Computed values

LAK with a full core hole on r²SCAN geometries gives an O atom (neighbours Ga at 1.82 Å (which has 4 O), Ga at 1.93 Å (5 O), Zn at 2.01 Å (4 O); 1.91 Å from the defect) at an O vacancy (charge +2; the missing O was bonded to 2 Ga and 1 Zn; nearest metals Zn at 2.1 Å, Ga at 2.1 Å, Ga at 2.5 Å, Ga at 3.1 Å and Ga at 3.7 Å) in amorphous Ga-Zn oxide (Ga:Zn = 1:1) (remark: such values missed their lab check; a learned potential made the glass; includes a lasting rearrangement of the glass) an O K-edge XAS onset shift vs. the same atom in the defect-free structure of -0.12 eV and a shift in the center of gravity of the O K-edge absorption relative to the same atom without the defect of -0.02 eV.
r²SCAN with half a core hole gives a hydroxyl's O at interstitial H (charge +1) in amorphous In-Ga-Zn oxide (In:Ga:Zn = 1:1:2) (remark: such values missed their lab check; a learned potential made the glass; some sites include a lasting rearrangement of the glass) a shift in the O K-edge absorption threshold from that of the same atom with no defect, average of the 4 sites with bonds to 1 gallium and 1 zinc atoms of 2.18 eV, a shift in the O K-edge absorption threshold from that of the same atom with no defect, average of the 7 sites with bonds to 2 indium and 1 zinc atoms of 2.11 eV, a shift in the O K-edge absorption threshold from that of the same atom with no defect, average of the 3 sites with bonds to 1 indium and 1 gallium atoms of 1.97 eV, an averaged shift in the absorption threshold energy of the O K edge relative to the same atom without the defect, 3 sites bonded to 1 In, 1 Ga and 1 Zn of 2.22 eV, a shift in the O K-edge absorption threshold from that of the same atom with no defect, average of the 9 sites with bonds to 1 indium and 2 zinc atoms of 2.17 eV and an edge-onset shift of the O K-edge X-ray absorption, same atom with versus without the defect, mean over 3 sites bonded to 3 Zn of 1.95 eV.
LAK with a full core hole on r²SCAN geometries predicts that an O atom (of a hydroxyl; neighbours Zn at 2.05 Å (which has 5 O), In at 2.16 Å (6 O), In at 2.63 Å (6 O); H at 0.975 Å; 0.97 Å from the defect) at interstitial H (charge +1; as a hydroxyl; nearest metals Zn at 2.4 Å, Ga at 2.5 Å, In at 2.6 Å, In at 2.9 Å and Ga at 3.0 Å) in amorphous In-Ga-Zn oxide (In:Ga:Zn = 3:2:1) (remark: such values missed their lab check; a learned potential made the glass) has an O K-edge XAS onset shift vs. the same atom in the defect-free structure of 1.78 eV and a shift in the center of gravity of the O K-edge absorption relative to the same atom without the defect of 0.86 eV.
r²SCAN with a full core hole gives an O atom (neighbours Ga at 1.94 Å (which has 5 O), In at 2.08 Å (4 O), In at 2.19 Å (6 O); 3.5 Å from the defect) at an O vacancy (charge 0; the missing O was bonded to 2 In and 2 Ga; nearest metals Ga at 1.7 Å, In at 1.8 Å, In at 2.4 Å, Ga at 2.5 Å and In at 3.3 Å) in underdense amorphous InGaZnO4 of density 5.53 g/cm³ (remark: such values missed their lab check; a learned potential made the glass) an O K-edge XAS onset shift vs. the same atom in the defect-free structure of -0.23 eV and a shift in the center of gravity of the O K-edge absorption relative to the same atom without the defect of 0.22 eV.
r²SCAN with a full core hole predicts that an O atom (neighbours In at 2.12 Å (which has 5 O), In at 2.13 Å (5 O), In at 2.42 Å (5 O), In at 2.49 Å (6 O); 2.44 Å from the defect) at an O vacancy (charge +2; the missing O was bonded to 4 In; nearest metals In at 2.4 Å, In at 2.4 Å, In at 2.7 Å, In at 2.9 Å and Zn at 3.6 Å) in non-crystalline In-Zn oxide of metal composition In:Zn = 2:1 (remark: such values missed their lab check; a learned potential made the glass) has an O K-edge XAS onset shift vs. the same atom in the defect-free structure of -0.21 eV and a shift in the center of gravity of the O K-edge absorption relative to the same atom without the defect of -0.24 eV.
r²SCAN with half a core hole predicts that an O atom (neighbours Ga at 1.88 Å (which has 4 O), In at 2.07 Å (4 O), Zn at 2.09 Å (4 O), Ga at 2.11 Å (5 O); 2.47 Å from the defect) at an O vacancy (charge +2; the missing O was bonded to 2 In, 1 Ga and 1 Zn; nearest metals Ga at 2.1 Å, In at 2.3 Å, Zn at 2.6 Å, In at 3.1 Å and Zn at 3.3 Å) in non-crystalline In–Ga–Zn oxide with [In]:[Ga]:[Zn] = 1:2:1 (remark: such values missed their lab check; a learned potential made the glass) has an O K-edge XAS onset shift vs. the same atom in the defect-free structure of -0.57 eV and a shift in the center of gravity of the O K-edge absorption relative to the same atom without the defect of -0.42 eV.
r²SCAN with a full core hole gives an O atom (neighbours Ga at 1.87 Å (which has 4 O), Ga at 1.89 Å (4 O), In at 2.11 Å (5 O); 2.23 Å from the defect) at an O vacancy (charge 0; the missing O was bonded to 3 Ga; nearest metals Ga at 1.5 Å, Ga at 1.6 Å, Ga at 2.3 Å, In at 3.1 Å and Ga at 3.4 Å) in non-crystalline In-Ga oxide of metal composition In:Ga = 1:5 (remark: such values missed their lab check; a learned potential made the glass) an O K-edge XAS onset shift vs. the same atom in the defect-free structure of 0.09 eV and a shift in the center of gravity of the O K-edge absorption relative to the same atom without the defect of -0.15 eV.
r²SCAN with half a core hole gives an O atom (neighbours Zn at 1.95 Å (which has 4 O), Zn at 2.03 Å (5 O), Zn at 2.11 Å (4 O), In at 2.19 Å (5 O); 1.75 Å from the defect) at an O vacancy (charge +2; the missing O was bonded to 1 In and 2 Zn; nearest metals Zn at 2.2 Å, In at 2.2 Å, Zn at 2.2 Å, Zn at 2.5 Å and Zn at 2.8 Å) in amorphous In-Zn oxide (In:Zn = 1:3) (remark: such values missed their lab check; a learned potential made the glass) an O K-edge XAS onset shift vs. the same atom in the defect-free structure of 0.07 eV and a shift in the center of gravity of the O K-edge absorption relative to the same atom without the defect of -0.67 eV.
r²SCAN with a full core hole predicts that an O atom (of a hydroxyl; neighbours Zn at 2.00 Å (which has 4 O), Zn at 2.05 Å (4 O), Zn at 2.34 Å (5 O); H at 0.981 Å; 0.98 Å from the defect) at interstitial H (charge +1; as a hydroxyl; nearest metals Zn at 2.3 Å, Zn at 2.4 Å, Ga at 2.6 Å, Zn at 2.7 Å and Zn at 3.1 Å) in non-crystalline Ga-Zn oxide of metal composition Ga:Zn = 1:2 (remark: such values missed their lab check; a learned potential made the glass; includes a lasting rearrangement of the glass) has an O K-edge XAS onset shift vs. the same atom in the defect-free structure of 1.41 eV and a shift in the center of gravity of the O K-edge absorption relative to the same atom without the defect of 0.72 eV.
LAK with a full core hole on r²SCAN geometries predicts that an O atom (neighbours In at 2.10 Å (which has 5 O), In at 2.11 Å (6 O), In at 2.14 Å (5 O), In at 2.34 Å (6 O); 2.11 Å from the defect) at an O vacancy (charge +2; the missing O was bonded to 4 In; nearest metals In at 2.1 Å, In at 2.4 Å, In at 2.6 Å, In at 3.1 Å and In at 3.1 Å) in non-crystalline In-Zn oxide of metal composition In:Zn = 5:1 (remark: such values missed their lab check; a learned potential made the glass) has an O K-edge XAS onset shift vs. the same atom in the defect-free structure of 0.35 eV and a shift in the center of gravity of the O K-edge absorption relative to the same atom without the defect of -0.01 eV.
r²SCAN with a full core hole predicts that an O atom (of a hydroxyl; neighbours In at 2.13 Å (which has 6 O), In at 2.17 Å (6 O); H at 0.980 Å; 0.98 Å from the defect) at interstitial H (charge +1; as a hydroxyl; nearest metals Ga at 2.4 Å, In at 2.5 Å, Ga at 2.6 Å, In at 2.7 Å and Ga at 2.8 Å) in non-crystalline In-Ga oxide of metal composition In:Ga = 1:2 (remark: such values missed their lab check; a learned potential made the glass) has an O K-edge XAS onset shift vs. the same atom in the defect-free structure of 1.70 eV and a shift in the center of gravity of the O K-edge absorption relative to the same atom without the defect of 1.01 eV.
LAK with a full core hole on r²SCAN geometries gives an O atom (neighbours Ga at 1.76 Å (which has 4 O), Ga at 1.77 Å (4 O); 3.58 Å from the defect) at an O vacancy (charge +2; the missing O was bonded to 3 Ga and 1 Zn; nearest metals Ga at 2.4 Å, Ga at 2.4 Å, Ga at 2.5 Å, Zn at 2.7 Å and Zn at 3.0 Å) in amorphous Ga-Zn oxide (Ga:Zn = 2:1) (remark: such values missed their lab check; a learned potential made the glass; includes a lasting rearrangement of the glass) an O K-edge XAS onset shift vs. the same atom in the defect-free structure of -1.39 eV and a shift in the center of gravity of the O K-edge absorption relative to the same atom without the defect of -0.39 eV.